Calculated properties

La3MnFeSb3O14 in No. 166 / hybrid DFT (HSE06) / net moment 0.41 μB/atom
Ga2CuGeO5 in No. 156 / r2SCAN+rVV10 / volume 10.7 Å³/atom
Au8In2SnPbSb4 in No. 65, shear strain of +4.5% between the [100] and [010] directions / MACE-MPA-0 (machine-learned potential) / energy relative to the unstrained cell 0.312 meV/atom / shear stress 0.093 GPa
tungsten mononitride in No. 186, wurtzite-type initial configuration / DFT (PBEsol) / density of states within about 0.2 eV of the Fermi level 0.689 states/eV per atom / mean Fermi velocity 3.961 10⁵ m/s / energy relative to the P63mc structure 176.3 meV/atom
Cd2HgZnTe4 in No. 6 / MACE-MPA-0 (machine-learned potential) / energy of formation -0.41 eV/atom
La2AlLuO6 in Pm, +2% uniaxial strain along [001], other dimensions held / DFT (r2SCAN) / mean electron mass 0.54 m_e
ferroelectric orthorhombic zirconium oxide, shear strain of +3% between the [010] and [100] directions / mBJ / computed band gap 4.85 eV; vs expt.: ZrO2 (phase not stated): band gap = 5.8 eV (gate oxide)
CoNiSe3 in No. 148 / DFT (PBEsol) / density of states within about 0.2 eV of the Fermi level 0.780 states/eV per atom
Ce2Au2O2TeS in No. 74 / DFT (PBEsol) / largest spin moment on one atom 0.398 μB
BaAu2SnSeS3 in No. 1 / rMS-RPBEl (remark: doubtful: it includes the strain energy of another functional's geometry) / energy of formation -0.67 eV/atom
Ba2MnTeO6 in No. 123 / hybrid DFT (HSE06) / energy of formation -2.02 eV/atom
C18H4I4N4S4 in P-1, at 6 GPa / DFT (LDA) / hole mass (harmonic mean over directions) 1.010 m_e
half-Heusler YNiBi in No. 216, +2% (001) biaxial strain, out-of-plane dimension fixed / GW (G0W0 from PBE) / computed smallest direct gap 0.410 eV
Pt2In3 in No. 164, uniaxially strained by -4.5% along [0001] / DFT (r2SCAN) (remark: doubtful) / energy relative to the unstrained cell 20.70 meV/atom
In2AlGaSe6 in No. 1, uniaxially strained by +1.5% along [001] / DFT (r2SCAN) (remark: doubtful) / hole mass (harmonic mean over directions) 0.470 m_e
sulfuric anhydride in No. 14, (001) plane strained biaxially by +3% / HSE06+BSE / binding energy of the lowest direct exciton 2.322 eV / energy of the lowest bright exciton 5.561 eV / onset of strong absorption (10 per μm) 5.430 eV / reflectance at 589 nm 6.529 % / refractive index at 589 nm 1.686